DFT results

Q: What does the study of a defect (r2SCAN, along one configuration coordinate) give for Se-site As (As$_{Se}$) in ordered BeSe$_{0.75}$S$_{0.25}$ (space group P6$_3$mc, no. 186)?
A: The defect's Huang-Rhys factor is 6.9 and the room-temperature width of the acceptor's emission band is 0.41 eV.

Task: estimate the the study of a defect (r2SCAN, along one configuration coordinate) result for Pb on Bi's site in CaBi2O4 (space group C2/c).
Answer: defect's Huang-Rhys factor 16.1

Task: estimate the the study of a defect (r2SCAN, along one configuration coordinate) result for O-site N (N$_{O}$) in strontium scandium oxide (SrSc$_2$O$_4$) (space group Cmcm, no. 63).
Answer: defect's Huang-Rhys factor 19.8 and room-temperature width of the acceptor's emission band 0.67 eV

Q: What does the study of a defect (r2SCAN+rVV10, along one configuration coordinate) give for Se-site As (As$_{Se}$) in zincblende BeSe (space group F$\bar{4}$3m, no. 216)?
A: The defect's Huang-Rhys factor is 7.2 and the room-temperature width of the acceptor's emission band is 0.43 eV.

Task: estimate the the study of a defect (r2SCAN, along one configuration coordinate) result for S-site P (P$_{S}$) in SrCuZnGaS$_4$ (space group P3$_1$, no. 144).
Answer: defect's Huang-Rhys factor 9.1 and room-temperature width of the acceptor's emission band 0.29 eV

Q: What does the study of a defect (r2SCAN, along one configuration coordinate) give for Mg-site Li (Li$_{Mg}$) in ordered Mg$_{0.5}$Zn$_{0.5}$O (space group Pmc2$_1$, no. 26)?
A: The defect's Huang-Rhys factor is 15.3 and the room-temperature width of the acceptor's emission band is 0.56 eV.

Task: estimate the the study of a defect (r2SCAN+rVV10, along one configuration coordinate) result for P on S's site in Li2ZnGaAlS5 (space group P21).
Answer: defect's Huang-Rhys factor 15.8 and room-temperature width of the acceptor's emission band 0.43 eV

Task: estimate the the study of a defect (r2SCAN+rVV10, along one configuration coordinate) result for I-site Te (Te$_{I}$) in lithium silver iodide (Li$_2$AgI$_3$) (space group Cmc2$_1$, no. 36).
Answer: defect's Huang-Rhys factor 9.8 and room-temperature width of the acceptor's emission band 0.27 eV

Task: estimate the the study of a defect (r2SCAN, along one configuration coordinate) result for S-site P (P$_{S}$) in Ag$_2$MgGeS$_4$ (space group I$\bar{4}$, no. 82).
Answer: defect's Huang-Rhys factor 6.6 and room-temperature width of the acceptor's emission band 0.27 eV

Task: estimate the the study of a defect (r2SCAN, along one configuration coordinate) result for La-site Ca (Ca$_{La}$) in La$_2$SiO$_4$Te (space group Pbcm, no. 57).
Answer: defect's Huang-Rhys factor 29.4

Q: What does the study of a defect (r2SCAN, along one configuration coordinate) give for Ni on Cu's site in NaCuHgHfO4 (space group Pbcm)?
A: The defect's Huang-Rhys factor is 25.5 and the room-temperature width of the acceptor's emission band is 0.55 eV.

Task: estimate the the study of a defect (r2SCAN, along one configuration coordinate) result for I-site Te (Te$_{I}$) in KSr$_4$P$_2$I$_3$ (space group P$\bar{3}$m1, no. 164).
Answer: defect's Huang-Rhys factor 17.2